- Hf5TiFe6 (Immm, no. 71): r2SCAN meta-GGA heat of formation -0.12 eV/atom
- MgMn2C (P6_3/mmc, no. 194): r2SCAN meta-GGA Mn–C nearest-neighbor distance 1.99 Å, Mg–Mn nearest-neighbor distance 2.92 Å
- Zr3Rh4Ge4 (Immm, no. 71): r2SCAN meta-GGA R(450 nm) 50 %, R(550 nm) 54 %, R(633 nm) 53 %, R(650 nm) 53 %
- HfTi2Ru3 (P4/mmm, no. 123): r2SCAN meta-GGA real dielectric function ε_1(633 nm) 21, ε_2 at 633 nm 34
- Ag2Pd14Te9 (I4/m, no. 87): r2SCAN meta-GGA C16 -6.4 GPa
- CsHoSiS4 (P2_12_12_1, no. 19): r2SCAN+rVV10 (remark: 4f levels left out) E_above_hull 0.0 meV atom⁻¹, density 4.12 g/cm³; vs expt.: CsHoSiS4 (orthorhombic): density = 4.053 g/cm³ (X-ray density)
- PtIrS4 (C2/m, no. 12): r2SCAN+rVV10 mean Bader charge on platinum atoms 0.50 e, mean Bader charge on iridium atoms 0.62 e, mean Bader charge on sulfur atoms -0.28 e
- Sr2Pb2ErCu3O8 (P4/mmm, no. 123): HSE06 hybrid DFT (remark: 4f levels left out) computed band-gap energy 2.20 eV
- BaCu5Al2 (Immm, no. 71): r2SCAN meta-GGA ħω_p 5.22 eV, rms electron group velocity at E_F 6.17 ×10⁵ m/s, resistivity–mean free path product (ρλ) 12.1 ×10⁻¹⁶ Ω m², ħω_p,min 4.02 eV, maximum Drude plasma frequency 6.13 eV, ρλ along the most favorable axis 8.87 ×10⁻¹⁶ Ω m²
- Ag3Au (I4/mmm, no. 139): r2SCAN meta-GGA real dielectric function ε_1(633 nm) -17, ε_2 at 633 nm 2.1
- Pb5SeS4 (I4/mmm): r2SCAN+rVV10 per-atom electron population of the occupied Pb(6s) states 1.9, barycentre of the filled part of the Pb 6s band referenced to the valence band edge E_v -7.53 eV, per-atom electron population of the occupied Pb(6p) states 1.5, per-atom electron population of the occupied Se(4p) states 4.6, barycentre of the filled part of the Se 4p band referenced to the valence band edge E_v -2.69 eV, per-atom electron population of the occupied S(3p) states 4.7
- Ba4PdTaO8 (Cmmm, no. 65): r2SCAN meta-GGA E(VB) − E(VB−1) in the spin channel of the valence-band maximum 0.55 eV
- KMgZnBr5 (C2/c, no. 15): r2SCAN+rVV10 heat of formation -1.50 eV/atom
- Sr10CoFe4Mo5O30 (P1, no. 1): r2SCAN+U volume scaling exponent of the magnetic moment -1.04, B 139 GPa
- PdF2 (P21/c): r2SCAN+rVV10 Bader volume averaged over Pd sites 16.6 Å^3, Bader volume averaged over F sites 12.6 Å^3
- CaGeBi (Cmcm): r2SCAN+rVV10 DOS at E_F 0.36 per eV per atom